Calculated properties

## Pt2CuAl [P4/mmm], +3.6% uniaxial strain along [001]
EAM (force field) results
remark: doubtful: it relaxed to a cell whose proportions differ from the given one's by over 8%
lowest zone-centre optic mode frequency (negative when imaginary): 90.39 cm⁻¹